formula, space group, case, method, remark, result, expt.
Fe2Co(110) surface, I4/mmm, 4.0 Å film, SevenNet-l3i5 (machine-learned potential), -, E_surf 1.7 J m-2, -
K2CdPbO4, P2/m, -, r2SCAN, -, unit-cell edge length a 5.908 Å; b-axis length 3.434 Å; c-axis length 6.414 Å; crystallographic density D_x 6.185 g/cm³; mean nearest-neighbour distance 2.350 Å; β (conventional cell) 107.7 °, -
Rb2LiMnH6, P-3m1, -, PBEsol, -, elastic stiffness constant C44 5.07 GPa; max. atomic spin moment m_s 1.659 Bohr magnetons; Voigt-Reuss-Hill Poisson ratio ν_VRH 0.248; polycrystalline longitudinal sound velocity 3.350 km s⁻¹; aggregate shear-wave velocity V_S 1.940 km s⁻¹; Debye temperature from elastic constants 263.5 K, -
Sn3BiTe4, R-3m, -, r2SCAN, -, D(E) averaged from about 0.4 eV below to about 0.4 eV above E_F 0.477 states/eV per atom, -
InHS, P-1, -, rVV10, -, unit-cell edge length a 3.939 Å; b-axis length 3.941 Å; c-axis length 10.07 Å, -
Lu4Hf3O12(001) surface, P-1, 12.4 Å film, HSE06, -, mean nearest-neighbour distance 2.047 Å; slab thickness d between the centres of the outermost atoms 11.61 Å; minimum atomic pair distance r_min 1.953 Å, -
Ti2W2C3(001) surface, C2/m, 5.1 Å film, PBEsol, -, E_surf 3.0 J m-2, -
IrNi2Sb6, P-31m, "Pt substituting for Ni, 1 in 6", HSE06, -, D(E) averaged from about 0.4 eV below to about 0.4 eV above E_F 0.245 states/eV per atom, -
V2IrTe6(010) surface, C2/m, 5.9 Å film, MACE-MPA-0 (machine-learned potential), -, E_surf 0.6 J m-2, -
MoIr3, P63/mmc, "Ti substituting for Ir, 1 in 18", PET-OMat-S (machine-learned potential), -, substitution energy E_sub -0.8 eV, -
MnFeCoNi, P3m1, -, BEEF-vdW, -, magnetic moment 0.5 μB/atom, "MnFeCoNi (fcc, Fm-3m): saturation moment per atom = 0.19 μB (as-cast, not at 0 K)"
HfZrNb2S8, C2/m, "neutral niobium antisite on the sulfur site (site 4 of 4), 24-atom cell", r2SCAN+D3(BJ), -, average outward movement of the atoms coordinating the defect site -0.040 Å; largest host-atom relaxation distance 0.352 Å, -
CoPtPdNi(100) surface, I-4m2, 3.8 Å film, PBEsol, -, E_vac − E_F 5.2 eV, -
CaHgSn, P63mc, "(10-10) surface, 12.5 Å film", BEEF-vdW, doubtful, E_vac − E_F 4.2 eV, -
wurtz-stannite MgCu2SiS4, -, "silicon-site chromium, 1 in 4", r2SCAN, -, substitution energy E_sub 0.6 eV, -
SrPd4Bi2, I4/mcm, -, r2SCAN, -, D(E) averaged from about 0.4 eV below to about 0.4 eV above E_F 0.484 states/eV per atom, -
AmP(001) surface, Fm-3m, 14.0 Å film, r2SCAN, -, theoretical band gap 0.0 eV, -
Tl2CS3, C2/c, -, revPBE0, -, theoretical band gap 3.3 eV, -
BaAu3Si, R3m, "(11-20) surface, 10.1 Å film", HSE06, "doubtful: the cells may differ in a second way, such as a distortion that only some of them made, so their differences needn't come from the stated change", E_vac − E_F 3.8 eV, -
Ti2Ni2Ga, P4/mbm, -, LDA, -, D(E) averaged from about 0.4 eV below to about 0.4 eV above E_F 0.670 states/eV per atom, -
CaBe2Ge2-type CeNi2As2(100) surface, -, 4.2 Å film, MACE-MPA-0 (machine-learned potential), -, E_surf 0.8 J m-2, -
Fe4Pt5Ni4, I4/m, -, EAM (force field), -, elastic stiffness constant C44 78.80 GPa; Voigt-Reuss-Hill Poisson ratio ν_VRH 0.394; polycrystalline longitudinal sound velocity 4.110 km s⁻¹; aggregate shear-wave velocity V_S 1.718 km s⁻¹; Debye temperature from elastic constants 251.2 K, -
LiNbO3-type ZnGeO3, -, "zinc-site iron, 1 in 8", PBEsol, "doubtful: the moment doesn't fit the electron count, so bands are partly filled on this k-mesh", total spin moment per cell 4.112 Bohr magnetons; max. atomic spin moment m_s 3.485 Bohr magnetons, -
ZnVO3(001) surface, P-1, 19.9 Å film, r2SCAN+rVV10, -, magnetic moment 0.2 μB/atom, -